Computed values

[HSE] AlPSe3S [No. 1], (1 -1 1)-oriented surface, top layer half a plane of Se, then S, from the bulk band edges: electron affinity = 4.98 eV
[HSE] MoO3 [No. 7], (0 1 0)-oriented surface, top layer O, then MoO, from the bulk band edges: electron affinity = 5.97 eV [measured: MoO3 (Pnma): electron affinity 6.4 eV]
[r²SCAN] CdAsP [No. 24], (0 0 1)-oriented surface, top layer 2 As, then P, from the bulk band edges: electron affinity = 4.48 eV
[r²SCAN] Sr2Ag2NiO2Se2 [No. 139], (1 0 3)-oriented surface, top layer NiO, then SrAg, from the bulk band edges: electron affinity = 3.81 eV
[HSE] AgRh(SO4)2 [No. 12], (1 1 0)-oriented surface, top layer half a plane of O, then S, half a plane of O and 2 O, from the bulk band edges: electron affinity = 6.66 eV
[r²SCAN+rVV10] MoS2 [P63/mmc], (0001) surface, ending in S over Mo, from the bulk band edges: electron affinity = 4.40 eV [measured: MoS2 (P63/mmc): electron affinity 4 eV]
[HSE] In7Te10 [No. 155], (10-11)-oriented surface, top layer InTe1.5 (out of In2Te2), then Te, from the bulk band edges: electron affinity = 3.98 eV
[r²SCAN] CuGaSeS [No. 9], (0 1 0)-oriented surface, top layer GaSeS, then Cu, from the bulk band edges: electron affinity = 4.25 eV
[HSE] Na2LiBe2F7 [P-421m], (110) surface, ending in Na over 2 F, from the bulk band edges: electron affinity = 0.51 eV
[r²SCAN+rVV10] ordered GeSe0.5S0.5 [No. 11], (1 0 3)-oriented surface, top layer Se, then S, from the bulk band edges: electron affinity = 4.27 eV
[r²SCAN+U] La3WO7 [P21/m], (001) surface, ending in half a plane of O over O, from the bulk band edges: electron affinity = 2.33 eV
[HSE] perovskite YCrO3, (1 0 0)-oriented surface, top layer 2 O, then Y, from the bulk band edges: electron affinity = 2.00 eV
[r²SCAN+U] Sr2Ni(PO4)2 [No. 14], (1 0 0)-oriented surface, top layer half a plane of Sr2O2, then PO, from the bulk band edges: electron affinity = 1.14 eV
[r²SCAN] CaO2 [Pna21], (100) surface, ending in O over Ca, from the bulk band edges: electron affinity = 0.29 eV
[r²SCAN] thortveitite-type Mg2As2O7, (1 1 0)-oriented surface, top layer 2 O, then Mg, from the bulk band edges: electron affinity = 3.77 eV
[r²SCAN] In2AlP3 [No. 119], (0 0 1)-oriented surface, top layer half a plane of In, then P and Al, from the bulk band edges: electron affinity = 3.20 eV
[HSE] BiCuO2 [No. 12], (1 1 1)-oriented surface, top layer O, then O and Bi2Cu2, from the bulk band edges: electron affinity = 3.30 eV
[HSE] LuWO4Cl [No. 2], (0 1 0)-oriented surface, top layer Cl, then O, from the bulk band edges: electron affinity = 4.31 eV
[r²SCAN] stannite CuZn2InSe4, (1 0 1)-oriented surface, top layer half a plane of Cu, then Se, from the bulk band edges: electron affinity = 4.63 eV
[HSE] rhombohedral SbI3 [No. 148], (10-14)-oriented surface, top layer half a plane of I, then SbI2, from the bulk band edges: electron affinity = 3.75 eV
[r²SCAN] Mg6Bi2PN [No. 225], (1 0 0)-oriented surface, top layer half a plane of Bi, then Mg, from the bulk band edges: electron affinity = 3.43 eV
[r²SCAN] ordered Sr0.75Ca0.25CuO2 [No. 47], (0 1 0)-oriented surface, top layer Cu4O4, then Sr3CaO4, from the bulk band edges: electron affinity = 5.85 eV
[HSE] NaCl-type NdN, (2 1 0)-oriented surface, top layer NdN, then NdN, from the bulk band edges (remark: 4f levels left out): electron affinity = 2.85 eV
[r²SCAN] 6H-ZnS [P63mc], (10-10) surface, ending in half a plane of ZnS over ZnS, from the bulk band edges: electron affinity = 3.66 eV [measured: ZnS (zincblende, F-43m): electron affinity 3.9 eV]